Calculated properties

Task: estimate the GGA-PBEsol result for the IrCoAl₂ (110) surface [P4/mmm, #123] (slab thickness = 4.1 Å) (remark: doubtful).
Answer: net moment 0.19 μB/atom

Task: estimate the rVV10+SOC result for a sheet of MnAsSe4 [C2/m] (1 layer).
Answer: net moment 0.38 μB/atom

Task: estimate the GGA-PBEsol result for the BaGdO₂ (11-20) surface [R-3m, #166] (slab thickness = 3.5 Å).
Answer: net moment 1.87 μB/atom

Task: estimate the r²SCAN result for RuPd₂Pt₆ [Immm, #71] (remark: doubtful).
Answer: net moment 0.00 μB/atom

Q: What does r²SCAN give for the Sc₅Co₄Ga (110) surface [P4/mmm, #123] (slab thickness = 6.6 Å)?
A: The net moment is 0.26 μB/atom.

Task: estimate the HSE06 result for a slab model of the (0001) surface of MnPt₂Ni₉ (film thickness ~12 Å, {111}-oriented with respect to the parent cubic axes, Fe in place of the outermost Ni).
Answer: net moment 1.59 μB/atom

Q: What does GGA-PBEsol give for the Co₄ZnGa₃ (10-10) surface [R-3m, #166] (slab thickness = 4.6 Å)?
A: The net moment is 0.30 μB/atom.

Q: What does GGA-PBEsol give for a (001)-oriented surface of MnSi₂ (manganese disilicide) [I4/mmm, #139] (slab thickness = 3.7 Å)?
A: The net moment is 0.98 μB/atom.

Task: estimate the r²SCAN result for the MnBiO₄ (010) surface [Cmmm, #65] (slab thickness = 10.1 Å).
Answer: net moment 0.44 μB/atom

Task: estimate the HSE06 result for the (100) surface of Fe5Sn [C2/m] (14.3 Å film).
Answer: net moment 2.38 μB/atom

Task: estimate the GGA-PBEsol result for Ru₂Co [P-6m2, #187].
Answer: net moment 0.34 μB/atom

Task: estimate the r²SCAN result for BaCuF₆ [R-3m, #166].
Answer: net moment 0.12 μB/atom

Q: What does GGA-PBEsol give for a slab model of the (001) surface of NdTe (neodymium monotelluride) (around 10 Å in thickness)?
A: The net moment is 1.88 μB/atom.

Q: What does HSE06 give for the (100) surface of Fe5O8 [C2/m] (4.8 Å film)?
A: The net moment is 1.08 μB/atom.

Task: estimate the r²SCAN result for the CmCl₃ (0001) surface [P6₃/m, #176] (slab thickness = 10.3 Å).
Answer: net moment 1.75 μB/atom

Q: What does GGA-PBEsol give for a (100) film of Fe4Ni5 (about 11 Å thick ({110} on the underlying cubic axes), with Ru for the outermost Fe)?
A: The net moment is 1.39 μB/atom.

Q: What does PBEsol+U+SOC give for the Li₃PrSb₂ (10-10) surface [P-3m1, #164] (slab thickness = 3.9 Å)?
A: The net moment is 0.34 μB/atom.

Task: estimate the r2SCAN+D3(BJ) result for VNbO₄ [Pmma, #51].
Answer: net moment 0.33 μB/atom

Task: estimate the r2SCAN+rVV10 result for CrGa₂S₄ [P-3m1, #164].
Answer: net moment 0.55 μB/atom

Task: estimate the vdW-DF2 result for the (100) surface of Ni5O8 [C2/m] (4.5 Å film) (remark: not the ground state).
Answer: net moment 0.30 μB/atom

Task: estimate the r²SCAN result for FeWO₄Cl [P4/nmm, #129] (remark: not the ground state).
Answer: net moment 0.71 μB/atom

Q: What does GGA-PBEsol give for the Co₈Al (001) surface [I4/mmm, #139] (slab thickness = 5.2 Å)?
A: The net moment is 1.45 μB/atom.

Q: What does r²SCAN give for Ba₂ZrMnO₆ [Fm-3m, #225] (remark: not the ground state)?
A: The net moment is 0.30 μB/atom.

Task: estimate the HSEsol result for GdRu₂B₂ [Fddd, #70].
Answer: net moment 1.40 μB/atom

Task: estimate the HISS result for the IrCo (001) surface [I4₁/amd, #141] (slab thickness = 9.3 Å).
Answer: net moment 1.06 μB/atom

Q: What does r²SCAN give for the CrIr (110) surface [P4/mmm, #123] (slab thickness = 5.6 Å) (remark: doubtful: the cells may be in different spin or electronic states, so their differences needn't come from the stated change)?
A: The net moment is 1.44 μB/atom.

Q: What does GGA-PBEsol give for the MnCoGe (10-10) surface [P-62m, #189] (slab thickness = 5.3 Å)?
A: The net moment is 1.40 μB/atom.

Q: What does r²SCAN give for the (110) surface of Rh4Co [I4/m] (8.3 Å film)?
A: The net moment is 1.10 μB/atom.

Q: What does GGA-PBEsol give for the (11-20) surface of TbTlSe2 [R-3m] (4.1 Å film)?
A: The net moment is 1.50 μB/atom.

Q: What does HSE12s give for TiFe₂Al₅ [I4/mmm, #139]?
A: The net moment is 0.65 μB/atom.

Task: estimate the r²SCAN result for the B2 neptunium monoarsenide (110) surface (slab thickness = 7.3 Å).
Answer: net moment 2.01 μB/atom

Task: estimate the r²SCAN result for Pd₂Mn₃Ni₂ [Fmm2, #42] (remark: doubtful: it relaxed to a cell whose proportions differ from the given one's by over 8%).
Answer: net moment 2.03 μB/atom